Simulation summary

TASK run on GeSn2S2Se4 (P3m1) finished: effective mass of electrons = 0.42 m_0
DFT (PBEsol) run on NaSrScF6 (P312) finished: effective mass of electrons = 0.74 m_0
DFT (PBEsol) run on Al3AsSb2 (I-4m2) finished: effective mass of electrons = 0.13 m_0
N12 run on Ca6S5 (C2/m) (remark: doubtful) finished: effective mass of electrons = 0.61 m_0
LAK run on RbKBaSrBr6 (R3) finished: effective mass of electrons = 0.41 m_0
DFT-LDA run on LiCaScF6 (P-6) (remark: doubtful) finished: effective mass of electrons = 4.34 m_0
DFT (PBEsol) run on BaRaPd2O6 (P3m1) finished: effective mass of electrons = 1.51 m_0
r2SCAN meta-GGA run on GaAl4P2N3 (C2) finished: effective mass of electrons = 0.34 m_0
r2SCAN meta-GGA run on RbKNaP (F-43m) finished: effective mass of electrons = 0.18 m_0
r2SCAN meta-GGA run on Sr2CAs2ClBr (Cm) (remark: doubtful) finished: effective mass of electrons = 2.61 m_0
r2SCAN meta-GGA run on Cd2Hg2ZnS5 (Cm) finished: effective mass of electrons = 0.11 m_0
r2SCAN meta-GGA run on KRbNaBiF6 (F-43m) finished: effective mass of electrons = 1.26 m_0
r2SCAN-L run on K2HfTeO6 (Fm-3m) finished: effective mass of electrons = 0.45 m_0
mBEEF run on CsRbSe (P42/mmc) finished: effective mass of electrons = 0.37 m_0
DFT-LDA run on BiInS3 (Cmc2_1) finished: effective mass of electrons = 0.55 m_0
DFT-LDA run on ZnMoN2 (P6_3/mmc) (remark: doubtful: the gap is so narrow that the bands may be inverted) finished: effective mass of electrons = 0.49 m_0